First-principles data

LAK on r2SCAN geometries predicts that an In atom (bonded to 5 O; 2.48 Å from the defect) at interstitial H (charge +1; as a hydroxyl; nearest metals In at 2.5 Å, In at 2.7 Å, In at 2.7 Å, Ga at 2.7 Å and Ga at 2.8 Å) in amorphous InGaZnO4 (remark: such values missed their lab check, which had only other elements; a learned potential made the glass) has a C_Q(¹¹⁵In) of -286 MHz.